Calculated properties

| formula | space group | functional | CIELAB lightness L* | a* (CIELAB colour) | CIELAB b* | C*_ab |
|---|---|---|---|---|---|---|
| orthorhombic LaRu2IrB2 | Cmmm | r²SCAN | 73 | 4 | 2 | 4 |